Simulation summary

Calculations on O2 adsorbed on GaN(10-10), with one F on each top Ga and one H on each top N (coverage 1.01 per nm², intact) with RPBE-D3//r²SCAN+rVV10 (remark: not checked against measurements; at best metastable, as a reacted form is lower in r2SCAN+rVV10) yield an adsorbate binding energy Eb (more negative = stronger binding) of -0.14 eV.